First-principles data

With DFT-HSE06, we obtain for the (110) surface of NbIr4Al5 (space group P4/mmm) (4.2 Å film) a computed energy band gap of 0.00 eV. Calculations on the Ba2NF (10-10) surface (space group R-3m, no. 166) (t_film = 3.4 Å) with DFT-HSE06 yield a computed energy band gap of 0.34 eV. Calculations on WMoSSe3 (space group P21/m) with HSE06@PBE yield a computed energy band gap of 1.32 eV. With optPBE-vdW, we obtain for a (100) slab of Cu8Se (copper selenide) (space group I4/mmm, no. 139) (t_film = 15.6 Å) a computed energy band gap of 0.00 eV.